We ran HSE06-D3(BJ)//r²SCAN+rVV10 on the etch step (*Si)SiBr3 + HBr(g) → *SiH + SiBr4(g) (HBr breaking the last Si-Si back bond; once the site has reacted with 2 HBr) on Si(100)-(2×1), with one H on each dimer atom (1.18 nm² cell) (remark: its k-points omit Γ, so the gap may be too wide; may include the relief of strain in an etched pit) and found that its theoretical thin-slab band gap including surface states after the reaction step and removal of any gaseous product is 2.28 eV, its vacuum-referenced energy of the slab's highest occupied state after reaction and desorption of any volatile product is -5.52 eV and its lowest unoccupied energy level of the slab relative to vacuum after the reaction step and removal of any gaseous product is -3.25 eV.
We ran HSE06-D3(BJ)//r²SCAN+rVV10 on the etch step (*O)SiF3 + COF2(g) → *OCOF + SiF4(g) (COF2 breaking the last Si-O back bond; once the site has reacted with 2 HF) on low-cristobalite SiO₂(101) surface with 4.9 F per 100 Å² (1.63 nm² cell) and found that its theoretical E_g of the thin slab before reaction, surface states included is 8.10 eV, its HOMO level of the slab before the etch step (E_vac = 0) is -10.12 eV, its pre-reaction lowest unoccupied energy level of the slab with respect to vacuum is -2.02 eV, its theoretical thin-slab band gap including surface states after the reaction step and removal of any gaseous product is 7.64 eV, its vacuum-referenced energy of the slab's highest occupied state after reaction and desorption of any volatile product is -9.88 eV and its lowest unoccupied energy level of the slab relative to vacuum after the reaction step and removal of any gaseous product is -2.24 eV.
When the etch step (*N)2(*NH)Ge(NH2) + HCl(g) → (*N)2(*NH)GeCl + NH3(g) (HCl replacing NH2; Ge in place of the reacting Si atom) on (0001) face of beta-Si₃N₄ carrying 6.0 NH₂ and 6.0 NH groups per square nanometer (1.50 nm² cell) is calculated with HSE06-D3(BJ)//r²SCAN+rVV10 (remark: the saddle covers only a later part of the step), the theoretical E_g of the thin slab at the TS, surface states included is 3.39 eV.